DFT results

We ran r2SCAN meta-GGA on a Zn atom (with a share of the trapped electrons; neighbours O at 1.95, 1.98 and 2.05 Å; nearest metal In at 2.64 Å; 1.61 Å from the defect) at an O vacancy (charge 0; the missing O was bonded to 3 In and 1 Zn; nearest metals Zn at 1.6 Å, In at 2.0 Å, In at 2.0 Å, In at 2.9 Å and In at 3.1 Å) in amorphous ternary oxide containing indium and zinc in a mole ratio of 1 to 1 (remark: not checked against measurements; a learned potential made the glass; with the core hole its sign may differ) and found that its initial-state zinc 1s core-electron binding energy minus its mean value in the film without defects is 1.19 eV and its initial-state Zn 1s core-level binding energy shift relative to the same atom in the defect-free structure is 0.99 eV. We ran r2SCAN meta-GGA on a Zn atom (bonded to 4 O; 3.51 Å from the defect) at an O vacancy holding one H (charge -1; as H on metal; the missing O was bonded to 1 Ga and 3 Zn; nearest metals Ga at 1.7 Å, Zn at 1.8 Å, Zn at 2.3 Å, Zn at 2.6 Å and Zn at 3.1 Å) in amorphous ternary oxide containing gallium and zinc in a mole ratio of 1 to 5 (remark: not checked against measurements; a learned potential made the glass; it may ionize in a larger cell; metals trap two of the electrons, and in HSE06 such forms are almost never as stable as charge +1; without the cell's charged background, about 0.2 eV higher per unit of positive charge; with the core hole its sign may differ) and found that its initial-state zinc 1s core-electron binding energy minus its mean value in the film without defects is -0.23 eV and its initial-state Zn 1s core-level binding energy shift relative to the same atom in the defect-free structure is -0.26 eV. We ran r2SCAN meta-GGA on a Zn atom (bonded to 5 O; 2.26 Å from the defect) at an O vacancy with one H 3.7 Å away (charge -1; as H on metal; the missing O was bonded to 1 In, 1 Ga and 2 Zn; the metals nearest to the vacant site are Ga at 1.2 Å, Ga at 1.7 Å, Ga at 2.8 Å, Zn at 3.0 Å and In at 3.3 Å) in amorphous InGaZnO4 quenched at 3 K/ps (remark: not checked against measurements; a learned potential made the glass; it may ionize in a larger cell; metals trap two of the electrons, and in HSE06 such forms are almost never as stable as charge +1; without the cell's charged background, about 0.2 eV higher per unit of positive charge; with the core hole its sign may differ) and found that its initial-state zinc 1s core-electron binding energy minus its mean value in the film without defects is 0.09 eV and its initial-state Zn 1s core-level binding energy shift relative to the same atom in the defect-free structure is 0.15 eV. When a Zn atom (bonded to 4 O; 3.26 Å from the defect) at an O vacancy holding one H (charge +1; as H on metal; the missing O was bonded to 1 Ga and 2 Zn; nearest metals Ga at 1.8 Å, Zn at 1.9 Å, Zn at 2.4 Å, Zn at 3.3 Å and Zn at 3.4 Å) in amorphous Ga-Zn oxide (Ga:Zn = 1:2) is calculated with r2SCAN meta-GGA (remark: not checked against measurements; a learned potential made the glass; without the cell's charged background, about 0.2 eV higher per unit of positive charge; with the core hole its sign may differ), the initial-state zinc 1s core-electron binding energy minus its mean value in the film without defects is -0.08 eV and the initial-state Zn 1s core-level binding energy shift relative to the same atom in the defect-free structure is 0.14 eV. We ran r2SCAN meta-GGA on a Zn atom (bonded to 4 O; 3.67 Å from the defect) (the higher in shift of 2 such) at interstitial H (charge -1; as H on metal; nearest metals Zn at 1.7 Å, Zn at 1.9 Å, Zn at 2.0 Å, Zn at 3.1 Å and Zn at 3.4 Å) in amorphous In-Ga-Zn oxide (In:Ga:Zn = 1:3:6) (remark: not checked against measurements; a learned potential made the glass; usually not the lowest form at this charge; includes a lasting rearrangement of the glass; without the cell's charged background, about 0.2 eV higher per unit of positive charge; with the core hole its sign may differ) and found that its initial-state zinc 1s core-electron binding energy minus its mean value in the film without defects is 0.02 eV and its initial-state Zn 1s core-level binding energy shift relative to the same atom in the defect-free structure is -0.06 eV. We ran r2SCAN meta-GGA on a Zn atom (bonded to 3 O and 1 H; to 4 O without the defect; 1.73 Å from the defect) at an O vacancy with one H 2.2 Å away (charge -1; as H on metal; the missing O was bonded to 1 Ga and 3 Zn; the metals nearest to the vacant site are Ga at 1.5 Å, Zn at 1.7 Å, Zn at 1.8 Å, Zn at 2.0 Å and Ga at 3.3 Å) in amorphous ternary oxide containing gallium and zinc in a mole ratio of 1 to 1 (remark: not checked against measurements; a learned potential made the glass; metals trap two of the electrons; without the cell's charged background, about 0.2 eV higher per unit of positive charge; with the core hole its sign may differ) and found that its initial-state zinc 1s core-electron binding energy minus its mean value in the film without defects is 0.40 eV and its initial-state Zn 1s core-level binding energy shift relative to the same atom in the defect-free structure is 0.73 eV. When a Zn atom (bonded to 3 O and 1 H; to 4 O without the defect; 1.72 Å from the defect) at an O vacancy with one H 2.0 Å away (charge -1; as H on metal; the missing O was bonded to 1 In and 2 Ga; the metals nearest to the vacant site are In at 1.5 Å, Ga at 2.0 Å, Ga at 2.6 Å, Zn at 3.3 Å and Ga at 3.4 Å) in amorphous In-Ga-Zn oxide (In:Ga:Zn = 2:3:1) is calculated with r2SCAN meta-GGA (remark: not checked against measurements; a learned potential made the glass; it may ionize in a larger cell; metals trap two of the electrons, and in HSE06 such forms are almost never as stable as charge +1; without the cell's charged background, about 0.2 eV higher per unit of positive charge; with the core hole its sign may differ), the initial-state zinc 1s core-electron binding energy minus its mean value in the film without defects is -0.39 eV and the initial-state Zn 1s core-level binding energy shift relative to the same atom in the defect-free structure is -0.08 eV. When a Zn atom (bonded to 4 O; 3.97 Å from the defect) at an O vacancy holding one H (charge +1; as H on metal; the missing O was bonded to 3 In; nearest metals In at 2.0 Å, In at 2.3 Å, In at 2.4 Å, In at 3.1 Å and In at 3.2 Å) in amorphous ternary oxide containing indium and zinc in a mole ratio of 2 to 1 is calculated with r2SCAN meta-GGA (remark: not checked against measurements; a learned potential made the glass; the structure isn't a minimum in HSE06; without the cell's charged background, about 0.2 eV higher per unit of positive charge; with the core hole its sign may differ), the initial-state zinc 1s core-electron binding energy minus its mean value in the film without defects is -0.11 eV and the initial-state Zn 1s core-level binding energy shift relative to the same atom in the defect-free structure is 0.01 eV. We ran r2SCAN meta-GGA on a Zn atom (neighbours O at 1.89, 1.94, 1.97 and 2.05 Å; nearest metal Zn at 2.73 Å; 2.72 Å from the defect) at interstitial H (charge +1; as a hydroxyl; nearest metals Ga at 2.4 Å, In at 2.5 Å, Zn at 2.6 Å, Zn at 2.7 Å and In at 3.2 Å) in amorphous In-Ga-Zn oxide (In:Ga:Zn = 2:1:3) (remark: not checked against measurements; a learned potential made the glass; includes a lasting rearrangement of the glass; without the cell's charged background, about 0.2 eV higher per unit of positive charge; with the core hole its sign may differ) and found that its initial-state zinc 1s core-electron binding energy minus its mean value in the film without defects is 0.23 eV and its initial-state Zn 1s core-level binding energy shift relative to the same atom in the defect-free structure is 0.31 eV. When a Zn atom (bonded to 4 O; 2.28 Å from the defect) at interstitial H (charge +1; as a hydroxyl; nearest metals Zn at 2.3 Å, Ga at 2.4 Å, Zn at 2.8 Å, Ga at 3.0 Å and Ga at 3.1 Å) in amorphous ternary oxide containing gallium and zinc in a mole ratio of 2 to 1 is calculated with r2SCAN meta-GGA (remark: not checked against measurements; a learned potential made the glass; without the cell's charged background, about 0.2 eV higher per unit of positive charge; with the core hole its sign may differ), the initial-state zinc 1s core-electron binding energy minus its mean value in the film without defects is 0.36 eV and the initial-state Zn 1s core-level binding energy shift relative to the same atom in the defect-free structure is 0.23 eV. When a Zn atom (bonded to 5 O; 3.84 Å from the defect) at an O vacancy with one H 2.0 Å away (charge -1; as H on metal; the missing O was bonded to 1 In and 2 Ga; the metals nearest to the vacant site are Ga at 1.5 Å, In at 1.6 Å, Ga at 2.3 Å, Ga at 3.3 Å and Zn at 3.6 Å) in amorphous In-Ga-Zn-O (In:Ga:Zn = 1:4:1) is calculated with r2SCAN meta-GGA (remark: not checked against measurements; a learned potential made the glass; metals trap two of the electrons, and in HSE06 such forms are almost never as stable as charge +1; without the cell's charged background, about 0.2 eV higher per unit of positive charge; with the core hole its sign may differ), the initial-state zinc 1s core-electron binding energy minus its mean value in the film without defects is -0.21 eV and the initial-state Zn 1s core-level binding energy shift relative to the same atom in the defect-free structure is 0.01 eV. When a Zn atom (bonded to 4 O; to 5 O without the defect; 3.76 Å from the defect) at an O vacancy with one H 2.9 Å away (charge -1; as H on metal; the missing O was bonded to 4 Zn; the metals nearest to the vacant site are Zn at 1.5 Å, Zn at 1.6 Å, Zn at 1.8 Å, Zn at 2.3 Å and Zn at 3.2 Å) in amorphous ternary oxide containing indium and zinc in a mole ratio of 1 to 2 is calculated with r2SCAN meta-GGA (remark: not checked against measurements; a learned potential made the glass; it may ionize in a larger cell; metals trap two of the electrons, and in HSE06 such forms are almost never as stable as charge +1; without the cell's charged background, about 0.2 eV higher per unit of positive charge; with the core hole its sign may differ), the initial-state zinc 1s core-electron binding energy minus its mean value in the film without defects is 0.29 eV and the initial-state Zn 1s core-level binding energy shift relative to the same atom in the defect-free structure is 0.20 eV. We ran r2SCAN meta-GGA on a Zn atom (bonded to 4 O; 3.67 Å from the defect) at interstitial H (charge -1; as H on metal; nearest metals Ga at 1.6 Å, Zn at 1.9 Å, Ga at 3.0 Å, Ga at 3.2 Å and Ga at 3.2 Å) in amorphous Ga-Zn oxide (Ga:Zn = 5:1) (remark: not checked against measurements; a learned potential made the glass; usually not the lowest form at this charge; without the cell's charged background, about 0.2 eV higher per unit of positive charge; with the core hole its sign may differ) and found that its initial-state zinc 1s core-electron binding energy minus its mean value in the film without defects is 0.42 eV and its initial-state Zn 1s core-level binding energy shift relative to the same atom in the defect-free structure is -0.01 eV. When a Zn atom (bonded to 4 O; 3.19 Å from the defect) at interstitial H (charge -1; as H on metal; nearest metals In at 1.8 Å, In at 1.9 Å, Ga at 2.9 Å, Ga at 3.0 Å and Ga at 3.1 Å) in amorphous In-Ga-Zn-O (In:Ga:Zn = 3:2:1) is calculated with r2SCAN meta-GGA (remark: not checked against measurements; a learned potential made the glass; usually not the lowest form at this charge; includes a lasting rearrangement of the glass; without the cell's charged background, about 0.2 eV higher per unit of positive charge; with the core hole its sign may differ), the initial-state zinc 1s core-electron binding energy minus its mean value in the film without defects is -0.03 eV and the initial-state Zn 1s core-level binding energy shift relative to the same atom in the defect-free structure is -0.13 eV.